First-principles data

glassy In$_{0.85}$Mg$_{0.15}$O$_{1.425}$ | r²SCAN+rVV10 (remark: a learned potential made the glass; this method failed its lab check; its conductivities tend to be low) | κ$_{AF}$ at 100 K 0.421 W/(m·K) | κ$_{AF}$ at 150 K 0.558 W/(m·K) | κ$_{AF}$ at 200 K 0.655 W/(m·K) | κ$_{AF}$ at 250 K 0.721 W/(m·K) | κ$_{AF}$ at 400 K 0.821 W/(m·K) | κ$_{AF}$ at 500 K 0.850 W/(m·K)
glassy Ga$_{13}$S$_{30}$Sb$_{50}$Si$_7$ | r²SCAN+rVV10 (remark: a learned potential made the glass; the alloy has partly unmixed; this method failed its lab check; its conductivities tend to be low) | κ$_{AF}$ at 100 K 0.143 W/(m·K) | κ$_{AF}$ at 150 K 0.152 W/(m·K) | κ$_{AF}$ at 200 K 0.156 W/(m·K) | κ$_{AF}$ at 250 K 0.158 W/(m·K) | κ$_{AF}$ at 400 K 0.160 W/(m·K) | κ$_{AF}$ at 500 K 0.161 W/(m·K)
amorphous Ti42Al29Hf29 oxide | r²SCAN+rVV10 (remark: a learned potential made the glass; this method failed its lab check; its conductivities tend to be low) | κ$_{AF}$ at 600 K 1.22 W/(m·K)
glassy Zr$_{0.5}$Bi$_{0.25}$Ti$_{0.25}$O$_{1.875}$ | r²SCAN+rVV10 (remark: a learned potential made the glass; this method failed its lab check; its conductivities tend to be low) | κ$_{AF}$ at 600 K 0.994 W/(m·K)
amorphous As21In17Ag5Se57 | r²SCAN+rVV10 (remark: a learned potential made the glass; this method failed its lab check; its conductivities tend to be low) | κ$_{AF}$ at 100 K 0.161 W/(m·K) | κ$_{AF}$ at 150 K 0.172 W/(m·K) | κ$_{AF}$ at 200 K 0.177 W/(m·K) | κ$_{AF}$ at 250 K 0.179 W/(m·K) | κ$_{AF}$ at 400 K 0.181 W/(m·K) | κ$_{AF}$ at 500 K 0.182 W/(m·K)
glassy Hf$_{0.66}$Ta$_{0.17}$Zr$_{0.17}$O$_{2.085}$ | r²SCAN+rVV10 (remark: a learned potential made the glass; this method failed its lab check; its conductivities tend to be low) | κ$_{AF}$ at 100 K 0.403 W/(m·K) | κ$_{AF}$ at 150 K 0.557 W/(m·K) | κ$_{AF}$ at 200 K 0.674 W/(m·K) | κ$_{AF}$ at 250 K 0.761 W/(m·K) | κ$_{AF}$ at 400 K 0.903 W/(m·K) | κ$_{AF}$ at 500 K 0.948 W/(m·K)
glassy Mg$_{0.5}$Zr$_{0.5}$O$_{1.5}$ | r²SCAN+rVV10 (remark: a learned potential made the glass; this method failed its lab check; its conductivities tend to be low) | κ$_{AF}$ at 100 K 0.508 W/(m·K) | κ$_{AF}$ at 150 K 0.748 W/(m·K) | κ$_{AF}$ at 200 K 0.919 W/(m·K) | κ$_{AF}$ at 250 K 1.04 W/(m·K) | κ$_{AF}$ at 400 K 1.21 W/(m·K) | κ$_{AF}$ at 500 K 1.27 W/(m·K)
glassy Si$_{0.7}$Sr$_{0.24}$Al$_{0.06}$O$_x$N$_y$ (N/(N+O) = 0.68) | r²SCAN+rVV10 (remark: a learned potential made the glass; this method failed its lab check; its conductivities tend to be low) | κ$_{AF}$ at 600 K 1.04 W/(m·K)
glassy Si$_{0.55}$Al$_{0.45}$O$_x$N$_y$ (N/(N+O) = 0.38) | r²SCAN+rVV10 (remark: a learned potential made the glass; this method failed its lab check; its conductivities tend to be low) | κ$_{AF}$ at 100 K 0.499 W/(m·K) | κ$_{AF}$ at 150 K 0.779 W/(m·K) | κ$_{AF}$ at 200 K 0.990 W/(m·K) | κ$_{AF}$ at 250 K 1.15 W/(m·K) | κ$_{AF}$ at 400 K 1.42 W/(m·K) | κ$_{AF}$ at 500 K 1.51 W/(m·K)
glassy Al$_{0.58}$Sc$_{0.22}$Si$_{0.2}$O$_{1.6}$ | r²SCAN+rVV10 (remark: a learned potential made the glass; this method failed its lab check; its conductivities tend to be low) | κ$_{AF}$ at 100 K 0.511 W/(m·K) | κ$_{AF}$ at 150 K 0.773 W/(m·K) | κ$_{AF}$ at 200 K 0.968 W/(m·K) | κ$_{AF}$ at 250 K 1.11 W/(m·K) | κ$_{AF}$ at 400 K 1.34 W/(m·K) | κ$_{AF}$ at 500 K 1.42 W/(m·K)
amorphous Si56Mg44 oxynitride with 48% N | r²SCAN+rVV10 (remark: a learned potential made the glass; this method failed its lab check; its conductivities tend to be low) | κ$_{AF}$ at 100 K 0.522 W/(m·K) | κ$_{AF}$ at 150 K 0.794 W/(m·K) | κ$_{AF}$ at 200 K 0.988 W/(m·K) | κ$_{AF}$ at 250 K 1.13 W/(m·K) | κ$_{AF}$ at 400 K 1.35 W/(m·K) | κ$_{AF}$ at 500 K 1.43 W/(m·K)
glassy C$_{31}$H$_7$O$_6$Si$_{56}$ (density 2.171 g/cm³) | r²SCAN+rVV10 (remark: a learned potential made the glass; this method failed its lab check; its conductivities tend to be low) | κ$_{AF}$ at 600 K 0.761 W/(m·K)
amorphous Ta95Ge5 oxide | r²SCAN+rVV10 (remark: a learned potential made the glass; this method failed its lab check; its conductivities tend to be low) | κ$_{AF}$ at 100 K 0.349 W/(m·K) | κ$_{AF}$ at 150 K 0.462 W/(m·K) | κ$_{AF}$ at 200 K 0.542 W/(m·K) | κ$_{AF}$ at 250 K 0.600 W/(m·K) | κ$_{AF}$ at 400 K 0.702 W/(m·K) | κ$_{AF}$ at 500 K 0.738 W/(m·K)
glassy Sb$_{19}$Se$_{31}$Si$_{39}$Te$_{11}$ | r²SCAN+rVV10 (remark: a learned potential made the glass; this method failed its lab check; its conductivities tend to be low) | κ$_{AF}$ at 600 K 0.159 W/(m·K)
glassy B$_{0.8}$Si$_{0.11}$N$_{0.09}$ (density 1.850 g/cm³) | r²SCAN+rVV10 (remark: a learned potential made the glass; this method failed its lab check; its conductivities tend to be low) | κ$_{AF}$ at 100 K 0.359 W/(m·K) | κ$_{AF}$ at 150 K 0.568 W/(m·K) | κ$_{AF}$ at 200 K 0.734 W/(m·K) | κ$_{AF}$ at 250 K 0.858 W/(m·K) | κ$_{AF}$ at 400 K 1.07 W/(m·K) | κ$_{AF}$ at 500 K 1.14 W/(m·K)
glassy S$_{54}$Sb$_{46}$ | r²SCAN+rVV10 (remark: a learned potential made the glass; this method failed its lab check; its conductivities tend to be low) | κ$_{AF}$ at 100 K 0.154 W/(m·K) | κ$_{AF}$ at 150 K 0.173 W/(m·K) | κ$_{AF}$ at 200 K 0.182 W/(m·K) | κ$_{AF}$ at 250 K 0.187 W/(m·K) | κ$_{AF}$ at 400 K 0.194 W/(m·K) | κ$_{AF}$ at 500 K 0.195 W/(m·K)